Computed values

According to HSE06, vacant N site near the junction of Si2N2O with the (001) surface of Si (3.3 Å into the amorphous Si2N2O from interface 1, at a site bonded to 3 Si) (remark: one site in one model; this method missed its lab check) has a Fermi-contact term A_iso for Si-29, atom of highest spin density, q = 0 of -1052.8 MHz.
At the HSE06 level, vacant O site near the junction of Al2O3 with the (001) surface of Si (0.5 Å into the amorphous Al2O3 from interface 2, the lower (001) face of Si against Al2O3, at a site bonded to 1 Al + 1 Si) (remark: one site in one model; this method missed its lab check) shows a Fermi-contact term A_iso for Si-29, atom of highest spin density, q = +1 of -422.5 MHz.